Simulation summary

DFT-r2SCAN gives the H-H pair (Hᵢ–Hᵢ) in c-boron arsenide (charge 0, C3v symmetry, atom: the defect's H nearest to As, with 1 As and 1 B as neighbours) (remark: the cell may be too small) a bond angle As-H-B of 180 degrees.